DFT results

r2SCAN run on Hf2VTa2C5 (Cm) finished: density of states within about 0.4 eV of the Fermi level = 0.307 states/eV per atom
r²SCAN+D3(BJ)-ATM run on BSi2P (I-42d, no. 122), phosphorus-site antimony (Sb(P)), substitution level 1/16 finished: substitution energy = 2.00 eV
HLE16 run on ordered Na1.5Li0.5MnBr2Cl2 (Pm, no. 6) (remark: doubtful) finished: mean electron mass = 4.83 electron masses
PET-OMat-S (machine-learned potential) run on Fe5Co6Al (Immm) finished: lowest optical phonon at the zone centre (negative if imaginary) = 122.4 cm⁻¹